When MgBeSe₂ [I4̄2d, no. 122] is calculated with DFT-r2SCAN, the shear modulus is 30 GPa and the Young's modulus is 78 GPa. When Sc₃SiSe₂ [C2/c, no. 15] is calculated with DFT-r2SCAN, the resistivity at 300 K of a square wire 8 nm wide in r2SCAN, with any correction for spin-orbit coupling is 45.2 μΩ cm, the Drude lifetime of the electrons at 300 K in r2SCAN, with any correction for spin-orbit coupling is 17.3 fs, the phonon-limited resistivity at 77 K by Ziman's formula is 2.22 μΩ cm, the plasma energy in r2SCAN, with any correction for spin-orbit coupling is 3.76 eV, the rise of the phonon-limited resistivity with temperature at 300 K in r2SCAN, with any correction for spin-orbit coupling is 0.387 % per K and the ratio of the highest to the lowest resistivity by direction in r2SCAN, with any correction for spin-orbit coupling is 1.24. We ran DFT-PBEsol on Sc₅In [Cmcm, no. 63] and found that its shear modulus is 36 GPa and its Young's modulus is 91 GPa. When BaYCuS₃ [Cmcm, no. 63] is calculated with r2SCANh, the formation energy is -2.04 eV/atom. We ran Boltzmann equation in the hybrid HSE06, with La's mass set to 40 on La2InTe [Cmcm] (temperature: 300, mass of: La, mass: 40.0) and found that its mean width of the phonons, as a share of their frequency, at 300 K by the Boltzmann equation in HSE06, with one element's mass changed is 0.92 %, its share of the lattice thermal conductivity that is tunnelling between modes at 300 K by the Boltzmann equation in HSE06, with one element's mass changed is 1.40 %, its share of the heat-carrying phonons' scattering that is by four-phonon collisions at 300 K by the Boltzmann equation in HSE06, with one element's mass changed is 12.5 % and its free path beyond which half of the heat is carried at 300 K by the Boltzmann equation in HSE06, with one element's mass changed is 87.1 nm. We ran DFT-r2SCAN on Ho2Pt2O7 [Fd-3m] (remark: 4f levels left out) and found that its theoretical least direct gap is 2.30 eV. We ran r2SCAN+rVV10 on InGeS3 [R-3] and found that its magnetic moment is 0.00 μB/atom. We ran r2SCAN+rVV10 on the (10-1) surface of PbSe3 [P21/m] and found that its surface energy is 0.26 J/m2. We ran DFT-HSE06 on Na₄Ca₂MgSi₂N₆ [C2/m, no. 12] and found that its theoretical band gap is 3.13 eV. When NbPS [Immm, no. 71] is calculated with DFT-r2SCAN, the logarithmic mean energy of the phonons that couple in r2SCAN is 19.5 meV, the London penetration depth without defects in r2SCAN is 91 nm, the coherence length without defects in r2SCAN is 80 nm, the spread of the superconducting gap over the Fermi surface in r2SCAN is 131 % and the product of λ and the phonons' mean square energy in r2SCAN is 388 meV². We ran G0W0@r2SCAN on LaBN₂ [P1̄, no. 2] (start: r²SCAN) and found that its excess of the least direct gap over the band gap by G0W0 from r2SCAN is 0.22 eV. We ran DFT-r2SCAN on La₃Cu₂Ge₄ [P6̄2m, no. 189] and found that its volume is 22.4 Å³/atom.